Simulation summary

Crystal; Theory; Remark; Migration barrier of the interstitial H [eV]
H diffusion in Rh (bulk); RPBE; the same calculation in r2SCAN missed its lab check; 0.37